Calculated properties

PBEsol predicts that AlGaS₂Te [No. 9] has a shear modulus (VRH average) of 19.84 GPa, a Hill-averaged Young's modulus of 48.01 GPa, a Γ-point frequency of the computational cell's topmost phonon branch of 442.4 cm⁻¹, an energy relative to the composition-weighted average of Ga₂S₂Te and Al₂S₂Te in their I41md forms of 0.733 meV per atom, a polycrystalline Poisson's ratio ν (Hill average) of 0.210 and a polycrystalline P-wave velocity of 3.759 km/s.
PBEsol predicts that Cu₂TiSe₃ [No. 12] has a shear modulus (VRH average) of 29.67 GPa, a Hill-averaged Young's modulus of 76.15 GPa, a polycrystalline Poisson's ratio ν (Hill average) of 0.283, a polycrystalline P-wave velocity of 4.010 km/s, a transverse wave speed cT in a polycrystalline solid of 2.205 km/s and an elastic-constant Debye temperature TD of 275.8 K.
PBEsol predicts that AgAlGeSeS₃ [No. 1] has a shear modulus (VRH average) of 21.12 GPa, a Hill-averaged Young's modulus of 53.75 GPa, a Γ-point frequency of the computational cell's topmost phonon branch of 432.0 cm⁻¹, an energy relative to the composition-weighted average of AgAlGeSe₄ and AgAlGeS₄ in their I4̄ forms of 2.363 meV per atom, a polycrystalline Poisson's ratio ν (Hill average) of 0.272 and a polycrystalline P-wave velocity of 4.053 km/s.
PET-OMat-S (machine-learned potential) gives ErCu₄Zn [No. 216] a shear modulus (VRH average) of 45.46 GPa, a Hill-averaged Young's modulus of 118.7 GPa, an elastic modulus C11 of 153.8 GPa, an elastic modulus C12 of 75.49 GPa, an elastic modulus C44 of 50.21 GPa and a polycrystalline Poisson's ratio ν (Hill average) of 0.305.
PET-OMat-S (machine-learned potential) gives NbVPd₈ [No. 65] a shear modulus (VRH average) of 56.71 GPa, a Hill-averaged Young's modulus of 152.5 GPa, a polycrystalline Poisson's ratio ν (Hill average) of 0.345, a polycrystalline P-wave velocity of 4.721 km/s, a transverse wave speed cT in a polycrystalline solid of 2.298 km/s and an elastic-constant Debye temperature TD of 309.0 K.
PBEsol+D3 gives RbGeAs [P3m1] a shear modulus (VRH average) of 20.30 GPa, a Hill-averaged Young's modulus of 51.19 GPa, an elastic modulus C11 of 72.14 GPa, an elastic modulus C12 of 19.75 GPa and an elastic modulus C13 of 21.41 GPa.
PET-OMAD-S (machine-learned potential) predicts that LiMgIrSn [No. 216] has a shear modulus (VRH average) of 43.40 GPa, a Hill-averaged Young's modulus of 114.3 GPa, an elastic modulus C11 of 128.1 GPa, an elastic modulus C12 of 92.38 GPa, an elastic modulus C44 of 77.54 GPa and a polycrystalline Poisson's ratio ν (Hill average) of 0.317.
PET-OMAD-S (machine-learned potential) predicts that Li₃HfZr₂Se₆ [No. 162] has a shear modulus (VRH average) of 35.74 GPa, a Hill-averaged Young's modulus of 87.47 GPa, a Γ-point frequency of the computational cell's topmost phonon branch of 322.2 cm⁻¹, an energy relative to the composition-weighted average of LiZrSe₂ and LiHfSe₂ in their P3̄m1 forms of -1.119 meV per atom, a polycrystalline Poisson's ratio ν (Hill average) of 0.224 and a polycrystalline P-wave velocity of 4.044 km/s.
r2SCAN gives GeSi₇ [No. 35] a shear modulus (VRH average) of 50.75 GPa, a Hill-averaged Young's modulus of 127.3 GPa, a polycrystalline Poisson's ratio ν (Hill average) of 0.254, a Vickers hardness HV from an empirical formula of 7.663 GPa and a polycrystalline P-wave velocity of 7.704 km/s.
PET-MAD-S 1.6 (machine-learned potential) predicts that Hg₄STe₃ [No. 25] has a shear modulus (VRH average) of 11.87 GPa, a Hill-averaged Young's modulus of 32.49 GPa, a polycrystalline Poisson's ratio ν (Hill average) of 0.368, a polycrystalline P-wave velocity of 2.726 km/s, a transverse wave speed cT in a polycrystalline solid of 1.245 km/s and an elastic-constant Debye temperature TD of 130.2 K.
MACE-MPA-0 (machine-learned potential) gives DyRuSi3 [I4mm] a shear modulus (VRH average) of 42.01 GPa, a Hill-averaged Young's modulus of 112.2 GPa, an elastic modulus C11 of 140.2 GPa, an elastic modulus C12 of 76.62 GPa, an elastic modulus C13 of 97.35 GPa and an elastic modulus C33 of 245.6 GPa.
PET-MAD-S 1.6 (machine-learned potential) predicts that Ti₂MoSi [No. 40] has a shear modulus (VRH average) of 89.95 GPa, a Hill-averaged Young's modulus of 226.5 GPa, a polycrystalline Poisson's ratio ν (Hill average) of 0.259, a polycrystalline P-wave velocity of 6.722 km/s, a transverse wave speed cT in a polycrystalline solid of 3.833 km/s and an elastic-constant Debye temperature TD of 515.4 K.
PET-MAD-S 1.6 (machine-learned potential) gives Mg₂RhAlIn₂ [No. 12] a shear modulus (VRH average) of 41.46 GPa, a Hill-averaged Young's modulus of 106.8 GPa, a Γ-point frequency of the computational cell's topmost phonon branch of 358.9 cm⁻¹, a polycrystalline Poisson's ratio ν (Hill average) of 0.288, a polycrystalline P-wave velocity of 4.891 km/s and a transverse wave speed cT in a polycrystalline solid of 2.670 km/s.
PBEsol gives GaAl₃As₄ [No. 8] a shear modulus (VRH average) of 38.93 GPa, a Hill-averaged Young's modulus of 98.83 GPa, a polycrystalline Poisson's ratio ν (Hill average) of 0.269, a Vickers hardness HV from an empirical formula of 5.878 GPa and a polycrystalline P-wave velocity of 5.494 km/s.
PET-OMat-S (machine-learned potential) predicts that Ti₂ZrNi₄Sb₄ [No. 121] has a shear modulus (VRH average) of 53.01 GPa, a Hill-averaged Young's modulus of 136.3 GPa, an elastic modulus C11 of 182.7 GPa, an elastic modulus C12 of 74.67 GPa, an elastic modulus C13 of 68.79 GPa and an elastic modulus C33 of 164.7 GPa.
PET-MAD-S 1.6 (machine-learned potential) gives Sr₂AuP [No. 225] a shear modulus (VRH average) of 28.33 GPa, a Hill-averaged Young's modulus of 70.82 GPa, an elastic modulus C11 of 110.7 GPa, an elastic modulus C12 of 15.48 GPa, an elastic modulus C44 of 19.74 GPa and a polycrystalline Poisson's ratio ν (Hill average) of 0.250.
PET-OMAD-S (machine-learned potential) gives WTaGeSi₃ [No. 8] a shear modulus (VRH average) of 137.9 GPa, a Hill-averaged Young's modulus of 332.2 GPa, a polycrystalline Poisson's ratio ν (Hill average) of 0.204, a polycrystalline P-wave velocity of 6.050 km/s, a transverse wave speed cT in a polycrystalline solid of 3.688 km/s and an elastic-constant Debye temperature TD of 500.3 K.
PET-OMAD-S (machine-learned potential) predicts that tetragonal PdO has a shear modulus (VRH average) of 33.87 GPa, a Hill-averaged Young's modulus of 95.16 GPa, an elastic modulus C11 of 212.6 GPa, an elastic modulus C12 of 98.78 GPa, an elastic modulus C13 of 163.2 GPa and an elastic modulus C33 of 325.3 GPa.
LDA gives PbCdSn₂Se₄ [No. 47] a shear modulus (VRH average) of 30.31 GPa, a Hill-averaged Young's modulus of 78.23 GPa, a polycrystalline Poisson's ratio ν (Hill average) of 0.290, a polycrystalline P-wave velocity of 3.766 km/s, a transverse wave speed cT in a polycrystalline solid of 2.047 km/s and an elastic-constant Debye temperature TD of 232.4 K.
PBEsol gives Ba₃Ag₂Cd₂As₄ [No. 164] a shear modulus (VRH average) of 30.86 GPa, a Hill-averaged Young's modulus of 77.34 GPa, an elastic modulus C11 of 108.7 GPa, an elastic modulus C12 of 35.93 GPa, an elastic modulus C13 of 28.74 GPa and an elastic modulus C33 of 74.81 GPa.
PET-MAD-S 1.6 (machine-learned potential) gives BaMgCu₂Al₂ [No. 164] a shear modulus (VRH average) of 31.84 GPa, a Hill-averaged Young's modulus of 80.11 GPa, an elastic modulus C11 of 117.8 GPa, an elastic modulus C12 of 37.61 GPa, an elastic modulus C13 of 21.80 GPa and an elastic modulus C33 of 102.3 GPa.
PBEsol gives BeInAlTeSe₃ [No. 1] a shear modulus (VRH average) of 23.32 GPa, a Hill-averaged Young's modulus of 59.00 GPa, a Γ-point frequency of the computational cell's topmost phonon branch of 478.9 cm⁻¹, an energy relative to the composition-weighted average of BeInAlSe₄ and BeInAlTe₄ in their I4̄ forms of 10.20 meV per atom, a polycrystalline Poisson's ratio ν (Hill average) of 0.265 and a polycrystalline P-wave velocity of 3.880 km/s.
PBEsol gives Ca₂In₄S₇O [No. 160] a shear modulus (VRH average) of 10.74 GPa, a Hill-averaged Young's modulus of 30.57 GPa, a Γ-point frequency of the computational cell's topmost phonon branch of 398.5 cm⁻¹, an energy relative to the composition-weighted average of CaIn₂O₄ and CaIn₂S₄ in their Fd3̄m forms of 40.72 meV per atom, a polycrystalline Poisson's ratio ν (Hill average) of 0.422 and a polycrystalline P-wave velocity of 4.428 km/s.
PET-OMat-S (machine-learned potential) gives Hf₂RuRh [No. 123] a shear modulus (VRH average) of 54.51 GPa, a Hill-averaged Young's modulus of 148.8 GPa, an elastic modulus C11 of 234.1 GPa, an elastic modulus C12 of 167.8 GPa, an elastic modulus C13 of 146.7 GPa and an elastic modulus C33 of 259.1 GPa.
BEEF-vdW predicts that WMo2Cr [F-43m] has a shear modulus (VRH average) of 121.0 GPa, a Hill-averaged Young's modulus of 314.5 GPa, an elastic modulus C11 of 465.0 GPa, an elastic modulus C12 of 160.4 GPa, an elastic modulus C44 of 103.7 GPa and a polycrystalline Poisson's ratio ν (Hill average) of 0.300.
PET-OMat-S (machine-learned potential) predicts that InAlPSb [Pmc21] has a shear modulus (VRH average) of 28.51 GPa, a Hill-averaged Young's modulus of 72.52 GPa, a polycrystalline Poisson's ratio ν (Hill average) of 0.272, a Vickers hardness HV from an empirical formula of 4.305 GPa, a polycrystalline P-wave velocity of 4.556 km/s and a transverse wave speed cT in a polycrystalline solid of 2.549 km/s.
PET-OMat-S (machine-learned potential) gives Co₂ZrGe₂ [No. 139] a shear modulus (VRH average) of 68.32 GPa, a Hill-averaged Young's modulus of 178.9 GPa, an elastic modulus C11 of 223.6 GPa, an elastic modulus C12 of 117.3 GPa, an elastic modulus C13 of 121.3 GPa and an elastic modulus C33 of 245.0 GPa.
PET-OMat-S (machine-learned potential) gives Cd₅ZnTe₄Se₂ [No. 8] a shear modulus (VRH average) of 14.64 GPa, a Hill-averaged Young's modulus of 38.93 GPa, a Γ-point frequency of the computational cell's topmost phonon branch of 179.0 cm⁻¹, a polycrystalline Poisson's ratio ν (Hill average) of 0.329, a polycrystalline P-wave velocity of 3.251 km/s and a transverse wave speed cT in a polycrystalline solid of 1.640 km/s.
MACE-MPA-0+D3(BJ) (machine-learned potential) gives LuAuOS [No. 67] a shear modulus (VRH average) of 38.99 GPa, a Hill-averaged Young's modulus of 103.0 GPa, a polycrystalline Poisson's ratio ν (Hill average) of 0.321, a polycrystalline P-wave velocity of 3.675 km/s, a transverse wave speed cT in a polycrystalline solid of 1.886 km/s and an elastic-constant Debye temperature TD of 250.1 K.
PBEsol predicts that CaMg₂As₂ [No. 164] has a shear modulus (VRH average) of 38.00 GPa, a Hill-averaged Young's modulus of 92.13 GPa, an elastic modulus C11 of 107.5 GPa, an elastic modulus C12 of 35.68 GPa, an elastic modulus C13 of 27.35 GPa and an elastic modulus C33 of 88.19 GPa.
MACE-MPA-0 (machine-learned potential) predicts that ZrNiCuSi2 [I-4m2] has a shear modulus (VRH average) of 79.12 GPa, a Hill-averaged Young's modulus of 201.3 GPa, an elastic modulus C11 of 221.1 GPa, an elastic modulus C12 of 87.72 GPa, an elastic modulus C13 of 113.6 GPa and an elastic modulus C33 of 264.9 GPa.
r2SCAN+D3(BJ) predicts that In2SiGeS6 [Cm] has a shear modulus (VRH average) of 18.59 GPa, a Hill-averaged Young's modulus of 46.97 GPa, a Γ-point frequency of the computational cell's topmost phonon branch of 556.1 cm⁻¹, an energy relative to the composition-weighted average of InGeS₃ and InSiS₃ in their C2/m forms of 0.961 meV per atom and a polycrystalline Poisson's ratio ν (Hill average) of 0.264.